Simulation summary

compound; system; functional; remark; result
Al(001) on ilmenite-type MgTiO3(10−14); -; r2SCAN+rVV10 with HSE06 band edges; -; n-type Schottky barrier height 0.77 eV
Ho/AlGaN2(000-1) stack; -; r2SCAN with HSE06 band edges; "this method failed its lab check; 4f levels left out"; "n-type Schottky barrier height 1.45 eV; p-type Schottky barrier height 2.73 eV"
Au3Zn/ZnO(000-1) stack; -; r2SCAN with HSE06 band edges; this method failed its lab check; "n-type Schottky barrier height 1.45 eV; p-type Schottky barrier height 1.05 eV"
La5Si3 on Si(111), with segregated Te; -; r2SCAN with HSE06 band edges; this method failed its lab check; "n-type Schottky barrier height 0.39 eV; p-type Schottky barrier height 0.72 eV"
NiGe(212)/Ge(001), F interstitial at the interface; 1.55×10¹⁴/cm²; HSE06; "another sort of site lies lower; an idealized interface; the same calculation in r2SCAN failed its lab check"; "electron injection barrier at the contact 0.64 eV; Schottky barrier height for holes 0.10 eV"
WSi2/ZnSe(001) stack; -; r2SCAN with HSE06 band edges; "this method failed a lab check: a barrier's change between two contacts on one III–V crystal; this method failed a lab check: a barrier's change between two nitrides or other such compounds on Si or Ge"; "n-type Schottky barrier height 1.40 eV; p-type Schottky barrier height 0.89 eV"
tetragonal MgF2(100) covered by TiSi2(111) [Fddd]; -; r2SCAN+rVV10 with HSE06 band edges; this method failed a lab check: a barrier's change between two metals on one substrate; "n-type Schottky barrier height 2.73 eV; p-type Schottky barrier height 6.91 eV"
Zr3In/Si(110) stack; -; r2SCAN with HSE06 band edges; this method failed its lab check; "n-type Schottky barrier height 0.42 eV; p-type Schottky barrier height 0.70 eV"
Pd(111) on BeAl2O4(100) (olivine structure); -; r2SCAN+rVV10 with HSE06 band edges; -; n-type Schottky barrier height 5.83 eV
amorphous La0.6Al0.4O1.5 on InGaSb2; -; r2SCAN with hybrid band edges; "a learned potential made the glass; this method failed its lab check"; "conduction band lineup (insulator measured from the semiconductor) 2.95 eV; valence band lineup (semiconductor measured from the insulator) 2.897 eV"
In(101) on paratellurite-type TeO2(100); -; r2SCAN+rVV10 with HSE06 band edges; -; n-type Schottky barrier height 1.63 eV
cubic ZnGa2O4(111) covered by hexagonal V2AlC(0001); -; r2SCAN+rVV10 with HSE06 band edges; this method failed a lab check: a barrier's change between two metals on one substrate; "n-type Schottky barrier height -0.13 eV; p-type Schottky barrier height 4.55 eV"
Co_Pt at the PtSi(001)/Si(001) interface; 0.84×10¹⁴/cm²; HSE06; "an idealized interface; the same calculation in r2SCAN failed its lab check"; "electron injection barrier at the contact 0.98 eV; Schottky barrier height for holes 0.17 eV"
scheelite-type HfGeO4(001) covered by hexagonal Ti(0001); -; r2SCAN+rVV10 with HSE06 band edges; this method failed a lab check: a barrier's change between two metals on one substrate; "n-type Schottky barrier height 1.73 eV; p-type Schottky barrier height 4.52 eV"
Fm-3m CoSi2(110) on Immm K2PtS2(011); -; r2SCAN+rVV10 with HSE06 band edges; this method failed a lab check: a barrier's change between two metals on one substrate; "n-type Schottky barrier height 0.74 eV; p-type Schottky barrier height 1.67 eV"
N segregated on the Si site at the C49-TiSi2(010)/Si(001) contact interface; 1.69×10¹⁴/cm²; r2SCAN; "another sort of site lies lower; an idealized interface; this method failed its lab check"; "electron injection barrier at the contact 0.39 eV; Schottky barrier height for holes 0.39 eV"
Cu(001) on SrO-terminated cubic perovskite-type SrTiO3(001); -; r2SCAN+rVV10 with HSE06 band edges; -; n-type Schottky barrier height 0.55 eV
RuAl(110) on rhombohedral perovskite-type LaAlO3(10−10); -; r2SCAN+rVV10 with HSE06 band edges; -; n-type Schottky barrier height 1.99 eV
CoSn2 on ZnO(0001); -; r2SCAN with HSE06 band edges; this method failed its lab check; "n-type Schottky barrier height -0.14 eV; p-type Schottky barrier height 2.64 eV"
YIn/InGaP2(001) stack; -; r2SCAN with HSE06 band edges; this method failed its lab check; "n-type Schottky barrier height 0.48 eV; p-type Schottky barrier height 1.26 eV"
monolayer WSi2N4 on Pd(110); -; r2SCAN+rVV10 with HSE06 band edges; this method failed a lab check: a barrier's change between two contacts, against spectra; "n-type Schottky barrier height 1.042 eV; p-type Schottky barrier height 1.652 eV"
Fm-3m ScSe(100) on Fd-3m MgAl2O4(110); -; r2SCAN+rVV10 with HSE06 band edges; this method failed a lab check: a barrier's change between two metals on one substrate; "n-type Schottky barrier height 2.72 eV; p-type Schottky barrier height 4.55 eV"
NbPt2/GaAs(110) stack; -; r2SCAN with HSE06 band edges; this method failed its lab check; "n-type Schottky barrier height 0.66 eV; p-type Schottky barrier height 0.56 eV"
zirconium substitution for molybdenum at the MoSi2(001)/Si(110) interface; 1.59×10¹⁴/cm²; r2SCAN; "an idealized interface; this method failed its lab check"; "electron injection barrier at the contact 0.49 eV; Schottky barrier height for holes 0.29 eV"